Task: estimate the LAK on r2SCAN geometries result for an O atom (bonded to 1 In and 3 Zn; 3.20 Å from the defect) at interstitial H (charge -1; as a hydroxyl; nearest metals Zn at 2.4 Å, Zn at 2.4 Å, Zn at 2.4 Å, Zn at 2.6 Å and Zn at 2.7 Å) in amorphous In-Zn oxide (In:Zn = 1:5) (remark: such values missed their lab check; a learned potential made the glass; metals trap two of the electrons, and in HSE06 such forms are almost never as stable as charge +1; includes a lasting rearrangement of the glass).
Answer: electric quadrupole coupling constant C_Q of the O-17 nucleus 1.65 MHz

Task: estimate the r2SCAN with semicore states result for an O atom (bonded to 1 In and 2 Ga at 1.86 to 2.08 Å) in amorphous In-Ga-Zn oxide (In:Ga:Zn = 2:1:2) (defect-free, quenched sample 6) (remark: such values missed their lab check; a learned potential made the glass).
Answer: electric quadrupole coupling constant C_Q of the O-17 nucleus 5.58 MHz

Q: What does LAK on r2SCAN geometries give for an O atom (bonded to 3 In and 1 Ga; 2.59 Å from the defect) at an O vacancy (charge +2; the missing O was bonded to 1 In, 2 Ga and 1 Zn; nearest metals In at 2.3 Å, Ga at 2.3 Å, Ga at 2.4 Å, Zn at 2.9 Å and Ga at 3.0 Å) in amorphous multicomponent oxide with In, Ga and Zn cations in a mole ratio of 3:2:1 (remark: such values missed their lab check; a learned potential made the glass)?
A: The electric quadrupole coupling constant C_Q of the O-17 nucleus is -2.09 MHz.

Q: What does HSE06 on r2SCAN geometries give for an O atom (bonded to 4 In; 3.00 Å from the defect) at an O vacancy with one H 2.8 Å away (charge -1; as H on metal; the missing O was bonded to 3 In; the metals nearest to the vacant site are In at 1.4 Å, Zn at 2.0 Å, Zn at 2.4 Å, In at 2.5 Å and Zn at 3.2 Å) in a-In-Zn-O (cation ratio In:Zn = 2:1) (remark: such values missed their lab check; a learned potential made the glass; the structure isn't a minimum in HSE06; it may ionize in a larger cell; metals trap two of the electrons, and in HSE06 such forms are almost never as stable as charge +1)?
A: The electric quadrupole coupling constant C_Q of the O-17 nucleus is -2.17 MHz.

Q: What does LAK on r2SCAN geometries give for an O atom (bonded to 2 In and 2 Ga at 1.97 to 2.16 Å) in amorphous multicomponent oxide with In, Ga and Zn cations in a mole ratio of 1:4:1 (defect-free, melt-quenched sample 3) (remark: such values missed their lab check; a learned potential made the glass)?
A: The electric quadrupole coupling constant C_Q of the O-17 nucleus is -2.55 MHz.

Q: What does LAK on r2SCAN geometries give for an O atom (bonded to 1 In and 2 Zn; 3.16 Å from the defect) at an O vacancy holding one H (charge +1; as H on metal; the missing O was bonded to 2 In, 1 Ga and 1 Zn; nearest metals Ga at 1.9 Å, In at 2.3 Å, Zn at 2.5 Å, In at 2.7 Å and In at 3.9 Å) in amorphous multicomponent oxide with In, Ga and Zn cations in a mole ratio of 4:1:1 (remark: such values missed their lab check; a learned potential made the glass)?
A: The electric quadrupole coupling constant C_Q of the O-17 nucleus is 4.29 MHz.

Task: estimate the DFT-r2SCAN result for an O atom (bonded to 3 In and 1 Zn; 3.10 Å from the defect) at an O vacancy with one H 2.7 Å away (charge -1; as H on metal; the missing O was bonded to 3 In; the metals nearest to the vacant site are Ga at 1.6 Å, In at 2.1 Å, In at 2.1 Å, In at 2.2 Å and In at 3.9 Å) in amorphous In-Ga-Zn oxide (In:Ga:Zn = 10:1:1) (remark: such values missed their lab check; a learned potential made the glass; it may ionize in a larger cell; metals trap two of the electrons, and in HSE06 such forms are almost never as stable as charge +1).
Answer: electric quadrupole coupling constant C_Q of the O-17 nucleus 2.37 MHz and quadrupolar asymmetry parameter η$_{Q}$ 0.78

Q: What does DFT-r2SCAN give for an O atom (bonded to 2 In and 1 Zn; 3.43 Å from the defect) at an O vacancy holding two H (charge +2; as one H on metal and a hydroxyl; the missing O was bonded to 2 In and 2 Zn; nearest metals Zn at 1.9 Å, In at 2.2 Å, In at 2.5 Å, Zn at 2.6 Å and Ga at 3.3 Å) in amorphous multicomponent oxide with In, Ga and Zn cations in a mole ratio of 1:1:2 (remark: such values missed their lab check; a learned potential made the glass)?
A: The electric quadrupole coupling constant C_Q of the O-17 nucleus is 4.10 MHz and the quadrupolar asymmetry parameter η$_{Q}$ is 0.27.

Task: estimate the r2SCAN with semicore states result for an O atom (bonded to 4 Zn at 1.91 to 1.99 Å) in a-In-Zn-O (cation ratio In:Zn = 1:3) (defect-free, melt-quenched sample 7) (remark: such values missed their lab check; a learned potential made the glass).
Answer: electric quadrupole coupling constant C_Q of the O-17 nucleus 2.96 MHz

Q: What does LAK on r2SCAN geometries give for an O atom (bonded to 3 In and 1 Ga; 2.97 Å from the defect) at interstitial H (charge +1; as a hydroxyl; nearest metals In at 2.5 Å, In at 2.6 Å, In at 2.7 Å, In at 2.7 Å and Ga at 3.2 Å) in a-In-Ga-O (cation ratio In:Ga = 2:1) (remark: such values missed their lab check; a learned potential made the glass)?
A: The electric quadrupole coupling constant C_Q of the O-17 nucleus is 2.64 MHz.

Q: What does LAK on r2SCAN geometries give for an O atom (bonded to 1 In, 1 Ga and 1 Zn; 3.03 Å from the defect) at an O vacancy (charge +2; the missing O was bonded to 1 In and 2 Ga; nearest metals In at 2.4 Å, Ga at 2.4 Å, Zn at 2.7 Å, Zn at 2.8 Å and Zn at 3.0 Å) in amorphous In-Ga-Zn oxide (In:Ga:Zn = 1:2:1) (remark: such values missed their lab check; a learned potential made the glass)?
A: The electric quadrupole coupling constant C_Q of the O-17 nucleus is 5.10 MHz.

Task: estimate the HSE06 on r2SCAN geometries result for an O atom (neighbours Zn at 2.10 Å (which has 4 O), In at 2.19 Å (5 O), Zn at 2.21 Å (5 O), In at 2.30 Å (6 O); 2.35 Å from the defect) at an O vacancy (charge +2; the missing O was bonded to 2 In and 2 Zn; nearest metals Zn at 2.1 Å, In at 2.3 Å, Zn at 2.5 Å, In at 3.0 Å and In at 3.6 Å) in amorphous In-Zn oxide (In:Zn = 1:1) (remark: such values missed their lab check; a learned potential made the glass; includes a lasting rearrangement of the glass).
Answer: electric quadrupole coupling constant C_Q of the O-17 nucleus 2.56 MHz and quadrupolar asymmetry parameter η$_{Q}$ 0.73

Task: estimate the DFT-r2SCAN result for an O atom (bonded to 3 Ga; to 3 Ga and 1 Zn without the defect; 3.49 Å from the defect) at an O vacancy (charge 0; the missing O was bonded to 3 Ga; nearest metals Ga at 1.6 Å, Ga at 1.7 Å, Zn at 3.4 Å, Zn at 3.4 Å and Ga at 3.5 Å) in a-Ga-Zn-O (cation ratio Ga:Zn = 2:1) (remark: such values missed their lab check; a learned potential made the glass; includes a lasting rearrangement of the glass).
Answer: electric quadrupole coupling constant C_Q of the O-17 nucleus 4.75 MHz and quadrupolar asymmetry parameter η$_{Q}$ 0.60

Q: What does DFT-r2SCAN give for an O atom (neighbours Ga at 1.87 Å (which has 4 O), Ga at 1.91 Å (3 O), Ga at 1.95 Å (5 O); 3.55 Å from the defect) at an O vacancy (charge 0; the missing O was bonded to 4 Ga; nearest metals Ga at 2.0 Å, Ga at 2.1 Å, Ga at 2.3 Å, Ga at 2.3 Å and Ga at 3.1 Å) in amorphous Ga2O3 (remark: such values missed their lab check; a learned potential made the glass)?
A: The electric quadrupole coupling constant C_Q of the O-17 nucleus is 5.48 MHz and the quadrupolar asymmetry parameter η$_{Q}$ is 0.54.

Task: estimate the LAK on r2SCAN geometries result for an O atom (bonded to 2 Ga and 1 Zn at 1.84 to 2.03 Å) in amorphous In-Ga-Zn oxide (In:Ga:Zn = 1:1:4) (defect-free, quenched sample 6) (remark: such values missed their lab check; a learned potential made the glass).
Answer: electric quadrupole coupling constant C_Q of the O-17 nucleus 5.33 MHz

Task: estimate the DFT-r2SCAN result for an O atom (bonded to 1 In and 2 Ga; 3.21 Å from the defect) at interstitial H (charge -1; as a hydroxyl; nearest metals Ga at 2.4 Å, Zn at 2.5 Å, In at 2.6 Å, In at 2.8 Å and In at 2.9 Å) in amorphous multicomponent oxide with In, Ga and Zn cations in a mole ratio of 3:1:1 (remark: such values missed their lab check; a learned potential made the glass; it may ionize in a larger cell; metals trap two of the electrons, and in HSE06 such forms are almost never as stable as charge +1; includes a lasting rearrangement of the glass).
Answer: electric quadrupole coupling constant C_Q of the O-17 nucleus 4.60 MHz and quadrupolar asymmetry parameter η$_{Q}$ 0.73

Q: What does HSE06 on r2SCAN geometries give for an O atom (bonded to 2 In and 1 Ga; 2.65 Å from the defect) at an O vacancy holding two H (charge 0; as two H on metals; the missing O was bonded to 2 In and 2 Ga; nearest metals Ga at 1.8 Å, In at 2.3 Å, Ga at 2.5 Å, In at 2.6 Å and Ga at 3.5 Å) in amorphous In-Ga oxide (In:Ga = 3:1) (remark: such values missed their lab check; a learned potential made the glass)?
A: The electric quadrupole coupling constant C_Q of the O-17 nucleus is 6.25 MHz.

Task: estimate the DFT-r2SCAN result for an O atom (bonded to 2 Ga and 1 Zn; 3.81 Å from the defect) at an O vacancy (charge +2; the missing O was bonded to 1 Ga and 2 Zn; nearest metals Zn at 2.1 Å, Zn at 2.1 Å, Ga at 2.5 Å, Zn at 2.9 Å and Zn at 3.3 Å) in a-Ga-Zn-O (cation ratio Ga:Zn = 1:2) (remark: such values missed their lab check; a learned potential made the glass; includes a lasting rearrangement of the glass).
Answer: electric quadrupole coupling constant C_Q of the O-17 nucleus 5.56 MHz and quadrupolar asymmetry parameter η$_{Q}$ 0.22

Task: estimate the LAK on r2SCAN geometries result for an O atom (bonded to 3 In and 1 Zn at 2.04 to 2.19 Å) in a-In-Zn-O (cation ratio In:Zn = 5:1) (defect-free, melt-quenched sample 4) (remark: such values missed their lab check; a learned potential made the glass).
Answer: electric quadrupole coupling constant C_Q of the O-17 nucleus 1.91 MHz

Task: estimate the LAK on r2SCAN geometries result for an O atom (bonded to 2 Ga and 1 Zn; 3.42 Å from the defect) at an O vacancy (charge 0; the missing O was bonded to 2 Ga and 1 Zn; nearest metals Ga at 1.5 Å, Ga at 1.7 Å, Zn at 2.5 Å, Ga at 3.5 Å and Ga at 3.8 Å) in amorphous Ga-Zn oxide (Ga:Zn = 1:1) (remark: such values missed their lab check; a learned potential made the glass).
Answer: electric quadrupole coupling constant C_Q of the O-17 nucleus 4.37 MHz

Task: estimate the HSE06 on r2SCAN geometries result for an O atom (neighbours Ga at 1.87 Å (which has 4 O), Ga at 1.88 Å (4 O), Zn at 1.93 Å (4 O); 2.53 Å from the defect) at an O vacancy (charge 0; the missing O was bonded to 2 Ga and 1 Zn; nearest metals Ga at 1.6 Å, Ga at 1.6 Å, Zn at 2.3 Å, Ga at 2.9 Å and Ga at 3.2 Å) in a-Ga-Zn-O (cation ratio Ga:Zn = 5:1) (remark: such values missed their lab check; a learned potential made the glass).
Answer: electric quadrupole coupling constant C_Q of the O-17 nucleus 5.82 MHz and quadrupolar asymmetry parameter η$_{Q}$ 0.38

Q: What does LAK on r2SCAN geometries give for an O atom (bonded to 1 In and 2 Ga; 2.60 Å from the defect) at interstitial H (charge -1; as a hydroxyl; nearest metals Ga at 2.5 Å, In at 2.7 Å, Ga at 2.8 Å, Ga at 3.0 Å and In at 3.1 Å) in a-In-Ga-O (cation ratio In:Ga = 1:2) (remark: such values missed their lab check; a learned potential made the glass; metals trap two of the electrons, and in HSE06 such forms are almost never as stable as charge +1)?
A: The electric quadrupole coupling constant C_Q of the O-17 nucleus is 6.20 MHz.

Q: What does HSE06 on r2SCAN geometries give for an O atom (bonded to 1 In, 1 Ga and 1 Zn; 3.88 Å from the defect) at an O vacancy holding one H (charge +1; as H on metal; the missing O was bonded to 2 In and 2 Zn; nearest metals Zn at 1.7 Å, In at 2.0 Å, In at 2.6 Å, Zn at 2.8 Å and Zn at 3.0 Å) in amorphous multicomponent oxide with In, Ga and Zn cations in a mole ratio of 5:1:6 (remark: such values missed their lab check; a learned potential made the glass)?
A: The electric quadrupole coupling constant C_Q of the O-17 nucleus is 5.24 MHz.

Q: What does HSE06 on r2SCAN geometries give for an O atom (bonded to 1 Ga and 3 Zn; to 1 Ga and 2 Zn without the defect; 3.80 Å from the defect) at interstitial H (charge +1; as a hydroxyl; nearest metals Zn at 2.4 Å, Zn at 2.5 Å, Zn at 2.5 Å, Zn at 2.6 Å and Zn at 2.6 Å) in a-Ga-Zn-O (cation ratio Ga:Zn = 1:5) (remark: such values missed their lab check; a learned potential made the glass)?
A: The electric quadrupole coupling constant C_Q of the O-17 nucleus is 4.00 MHz.